Computed values

According to DFT (r2SCAN), the (11-20) surface of Cr4GeC2As in P-6m2 (5.9 Å film) (remark: doubtful) has an E<sub>vac</sub> − E<sub>F</sub> of 4.70 eV.

At the HSEsol level, the (101) facet of tetragonal Hf<sub>4</sub>InSn in P4/mcc (8.6 Å film) shows an E<sub>vac</sub> − E<sub>F</sub> of 3.87 eV.

According to MS0, the (001) surface of BaPt4Si4 in I4/m (9.2 Å film) has an E<sub>vac</sub> − E<sub>F</sub> of 4.03 eV.

At the DFT (r2SCAN) level, the (10-10) facet of hexagonal Sr<sub>3</sub>InO in P6<sub>3</sub>/mmc (12.6 Å film) shows an E<sub>vac</sub> − E<sub>F</sub> of 3.25 eV.

According to DFT-LDA, the (010) surface of Mo2SiGe3 in Cm (8.2 Å film) has an E<sub>vac</sub> − E<sub>F</sub> of 4.91 eV.

At the r2SCAN+rVV10 level, the (100) surface of Co2PdSi2 in P4/mbm (9.9 Å film) (remark: doubtful: the cells may be in different spin or electronic states, so their differences needn't come from the stated change) shows an E<sub>vac</sub> − E<sub>F</sub> of 4.89 eV.

At the DFT (r2SCAN) level, the (100) facet of tetragonal SrPt<sub>2</sub>GaGe in P4/nmm (8.6 Å film) shows an E<sub>vac</sub> − E<sub>F</sub> of 3.62 eV.

According to DFT (r2SCAN), the (110) facet of tetragonal Rb<sub>3</sub>O<sub>4</sub>F in I4/mmm (11.4 Å film) has an E<sub>vac</sub> − E<sub>F</sub> of 3.84 eV.

At the hybrid DFT (HSE06) level, the (10-10) facet of hexagonal Ca<sub>3</sub>Au<sub>2</sub>AgIn<sub>3</sub> in P-62m (20.5 Å film) shows an E<sub>vac</sub> − E<sub>F</sub> of 3.20 eV.

According to DFT (r2SCAN), the (11-20) facet of trigonal HfTi<sub>3</sub>C<sub>2</sub>As<sub>2</sub> in P3m1 (6.4 Å film) has an E<sub>vac</sub> − E<sub>F</sub> of 4.00 eV.

According to r2SCAN+SOC, the (10-10) facet of hexagonal Sc<sub>3</sub>Rh<sub>2</sub>In<sub>3</sub> in P-62m (12.8 Å film) has an E<sub>vac</sub> − E<sub>F</sub> of 3.49 eV.

According to DFT (PBEsol), a thin (11-20)-oriented layer of Y<sub>3</sub>C (about 7 Å thick) has an E<sub>vac</sub> − E<sub>F</sub> of 2.87 eV.